Si (Fd-3m), Au on Si's site at the 90° Shockley partial, Burgers vector 1/6⟨112⟩, line along ⟨110⟩, glide plane (111), core structure: glide set, with the double-period reconstruction, one defect per 15.4 Å of line / DFT (r2SCAN) (remark: this method missed its lab check) / binding energy to the dislocation (positive = attractive) at a Fermi level 0.07 eV above the VBM: 1.03 eV / binding energy to the dislocation (positive = attractive) at a Fermi level 0.59 eV above the VBM: 1.46 eV
pristine (001) facet of monoclinic-phase HfO₂, ordered monolayer of the carboxylic acid C19H38O2 (R-COOH → RCOO* + H*, R = octadecyl, H* on a surface anion), 2.53 molecules per nm², 2 per cell / rev-vdW-DF2 (remark: this kind of calculation missed its lab check; such changes were mostly too negative; includes a rearrangement of the surface) / work function shift ΔΦ on coating (vacuum-level step, excluding band bending): -1.57 eV
amorphous Ga-Zn oxide (Ga:Zn = 1:1), Ga atom (bonded to 5 O; 3.22 Å from the defect) at an O vacancy holding one H (charge +1; as H on metal; the missing O was bonded to 3 Ga; nearest metals Ga at 1.7 Å, Ga at 2.0 Å, Ga at 2.7 Å, Zn at 3.2 Å and Zn at 3.2 Å) / LAK on r2SCAN geometries (remark: such values missed their lab check; a learned potential made the glass) / ⁷¹Ga quadrupolar coupling constant C_Q: -19.2 MHz
polar orthorhombic (Pca21) HfO2 with uncompensated vacancies on 1.56% of the O sites, (111) film at 0% biaxial strain, Hf32O63 cell / r2SCAN+rVV10 (remark: not checked against measurements) / lattice constant a: 5.228 Å / lattice parameter b: 5.017 Å / unit-cell parameter c: 5.036 Å
Hf-for-Al substitution at the (112̄0) 180° domain wall of wurtzite-structure AlN, the armchair inversion boundary, charge +1, one defect per 107 Å² of wall / LDA on r2SCAN+rVV10 geometries (remark: not checked against measurements; uncorrected for its images' field, which can attract the wall) / E_b to the domain wall (positive if attractive): 0.036 eV / magnitude of the energy change of the defect from one domain to the other: 0.000 eV
CH₃CH(CH₃)NCCH₂ on Al/Ni-terminated NiAl(110) / r2SCAN+rVV10//rev-vdW-DF2 (remark: the same calculation in rev-vdW-DF2 missed its lab check on binding energies) / ΔG of adsorption at 200 °C and a pressure of 10 Pa, harmonic adsorbate model: -0.63 eV / ΔG of adsorption at 300 °C and a pressure of 10 Pa, harmonic adsorbate model: -0.33 eV / ΔG of adsorption at 400 °C and a pressure of 10 Pa, harmonic adsorbate model: -0.03 eV
non-crystalline In–Ga–Zn oxide with [In]:[Ga]:[Zn] = 5:1:6, Zn atom (bonded to 5 O at 1.98 to 2.29 Å), defect-free, quenched sample 3 / DFT (r2SCAN) (remark: such values missed their lab check; a learned potential made the glass) / C_Q(⁶⁷Zn): 20.4 MHz / quadrupole asymmetry parameter η: 0.86
gaseous SeH(NCO), name: hydrido(isocyanato)selenium / CCSD(T)//ωB97X-D3(BJ) (remark: not checked against measurements) / ionisation energy (vertical): 9.34 eV / adiabatic ionisation potential (AIP): 9.18 eV / adiabatic electron affinity EA_ad: 1.54 eV / anion VDE: 3.31 eV